Simulation summary

Within r2SCAN ΔSCF on r2SCAN+rVV10 geometries, a surface Hf atom (bonded to 6 O, and to N of the adsorbate; 0.9 Å below the adsorbate-free surface's top heavy atom) beside the adsorbed product of the step O-H* + O-Hf(NMe2)3* → (O)2Hf(NMe2)2* + HNMe2 (earlier: Hf(NMe2)4 binds at O-H and loses NMe2 as HNMe2) on hydroxylated monoclinic HfO2(001), with 7.6 bridging OH per nm² (coverage 0.95 per nm²) (remark: its lab check passed, but had no case like this; the product may have lower forms; less sure for a transition metal in a compound) is found to have a Hf 4f7/2 binding energy shift relative to the substrate peak of -0.05 eV, an initial-state contribution to the Hf 4f7/2 core-level shift relative to the substrate peak of -0.14 eV and a final-state component of the Hf 4f7/2 CLS (referenced to the substrate line) of 0.09 eV.